DFT results

| formula | space group | system | functional | WF [eV] | experimental value |
|---|---|---|---|---|---|
| La2Ni2SbAs | P-6m2 | (0001) surface, NiSb-terminated, with La beneath | r2SCAN meta-GGA | 5.10 | - |
| Ti4N5 | I4/m | (110) surface, N-terminated, with Ti beneath | r2SCAN meta-GGA | 3.73 | - |
| Y4CN | Imma | (011) surface, terminated by half a plane of C, with 3 Y beneath | r2SCAN meta-GGA | 3.95 | - |
| Ca3Au2Ga4 | C2/m | (001) surface, ending in Ga over Ca | r2SCAN meta-GGA | 2.89 | - |
| MgAu2Ga | P63/mmc | (0001) surface, ending in half a plane of Mg over Au | r2SCAN meta-GGA | 3.56 | - |
| Ba10Bi4O3 | I4/mmm | (101) surface, Ba-terminated, with Bi beneath | r2SCAN+rVV10 | 2.05 | - |
| Co2VSi | Fm-3m | (111) surface, ending in Co over Si | r2SCAN meta-GGA | 3.70 | - |
| Na4AuTl | Fmmm | (001) surface, terminated by half a plane of Na, with Tl beneath | r2SCAN meta-GGA | 2.60 | - |
| T2-phase Ta5GeB2 | - | (110) surface, terminated by 2 Ta, with Ta2Ge2 beneath | r2SCAN meta-GGA | 4.07 | - |
| Y2In | P63/mmc | (0001) surface, ending in Y over Y2In2 | r2SCAN meta-GGA | 2.81 | - |
| MnFeGe | Pmmn | (010) surface, MnFeGe-terminated, with MnFeGe beneath | r2SCAN meta-GGA | 4.51 | - |
| Zr2Te | Pnma | (001) surface, Te-terminated, with 2 Zr beneath | r2SCAN meta-GGA | 3.66 | - |
| Y2Co3Ni | R-3m | (10-11) surface, terminated by half a plane of Co, with Y beneath | r2SCAN meta-GGA | 2.80 | - |
| YPt3B | P4mm | (101) surface, YPt-terminated, with B beneath | r2SCAN meta-GGA | 3.24 | - |
| Ba2IrO4 | I4_1/acd | (103) surface, BaO2-terminated, with Ir beneath | r2SCAN meta-GGA | 3.20 | - |
| LaAg3Al2 | P6/mmm | (10-10) surface, ending in half a plane of Al over LaAg | r2SCAN meta-GGA | 3.74 | - |
| Zr2TiPd4As4 | Pm | (10-1) surface, Pd-terminated, with Pd, As, Pd and Ti beneath | r2SCAN meta-GGA | 4.28 | - |
| FePd2 | I4/mmm | (101) surface, Fe-terminated, with Pd beneath | r2SCAN meta-GGA | 4.24 | - |
| MgIn3 | Pm-3m | (110) surface, terminated by half a plane of In, with MgIn beneath | r2SCAN meta-GGA | 3.90 | - |
| In2BiSb | I-42d | (101) surface, ending in half a plane of In over Bi | r2SCAN+rVV10 | 4.17 | - |
| PtAuIn2 | P-3m1 | (10-11) surface, terminated by half a plane of Pt, with In beneath | r2SCAN meta-GGA | 4.42 | - |
| B19 VPt | Pmma | (100) surface, VPt-terminated, with VPt beneath | r2SCAN meta-GGA | 4.62 | - |
| WC-type NbN | - | (10-11) surface, Nb-terminated, with N beneath | r2SCAN meta-GGA | 3.48 | NbN (phase not stated): work function = 3.92 eV |
| Mg5Zn | P4/mmm | (001) surface, Mg-terminated, with Mg and Zn beneath | r2SCAN meta-GGA | 3.57 | - |